First-principles data

1. NbMn4Ni15 in P4/mmm: DFT (r2SCAN) bulk resistivity times mean free path along the axis where the product is largest 35.5 ×10⁻¹⁶ Ω m², charge-current spin polarization P$_{j}$ 12 %
2. Mg2 Pd1 Sn2 in No. 12: DFT (r2SCAN) bulk resistivity times mean free path along the axis where the product is largest 30.9 ×10⁻¹⁶ Ω m²
3. In1 Ru2 Y2 in No. 127: DFT (r2SCAN) bulk resistivity times mean free path along the axis where the product is largest 28.5 ×10⁻¹⁶ Ω m²
4. V5MoGe2 in P-4m2: DFT (r2SCAN) bulk resistivity times mean free path along the axis where the product is largest 16.1 ×10⁻¹⁶ Ω m²
5. Au4 In2 Si1 in No. 11: DFT (r2SCAN) bulk resistivity times mean free path along the axis where the product is largest 18.3 ×10⁻¹⁶ Ω m²
6. Ni3CrSe2S2 in Cmm2: DFT (r2SCAN) bulk resistivity times mean free path along the axis where the product is largest 28.2 ×10⁻¹⁶ Ω m², charge-current spin polarization P$_{j}$ -38 %
7. MgNiRh2 in P4/mmm: DFT (r2SCAN) bulk resistivity times mean free path along the axis where the product is largest 11.0 ×10⁻¹⁶ Ω m²
8. Al1 Sr2 Zn3 in No. 69: DFT (r2SCAN) bulk resistivity times mean free path along the axis where the product is largest 25.5 ×10⁻¹⁶ Ω m²
9. MgHf4Ru5 in P4/mmm: DFT (r2SCAN) bulk resistivity times mean free path along the axis where the product is largest 14.6 ×10⁻¹⁶ Ω m²
10. Co2 Fe1 Ga4 Mn1 in No. 12: DFT (r2SCAN) bulk resistivity times mean free path along the axis where the product is largest 37.9 ×10⁻¹⁶ Ω m²
11. Y3Cu in Cmcm: DFT (r2SCAN) bulk resistivity times mean free path along the axis where the product is largest 72.7 ×10⁻¹⁶ Ω m²
12. Al11 Cr1 La1 in No. 12: DFT (r2SCAN) bulk resistivity times mean free path along the axis where the product is largest 35.6 ×10⁻¹⁶ Ω m²
13. H6 Ni2 Pa1 in No. 191: DFT (r2SCAN) bulk resistivity times mean free path along the axis where the product is largest 34.1 ×10⁻¹⁶ Ω m², charge-current spin polarization P$_{j}$ -5 %
14. As1 Ga1 Sc4 Se2 in No. 10: DFT (r2SCAN) bulk resistivity times mean free path along the axis where the product is largest 42.3 ×10⁻¹⁶ Ω m²
15. As4 Hf2 Ni2 Pd2 Ti1 in No. 6: DFT (r2SCAN) bulk resistivity times mean free path along the axis where the product is largest 253 ×10⁻¹⁶ Ω m²
16. Ca1 Ga2 Mg1 Pd1 in No. 44: DFT (r2SCAN) bulk resistivity times mean free path along the axis where the product is largest 11.6 ×10⁻¹⁶ Ω m²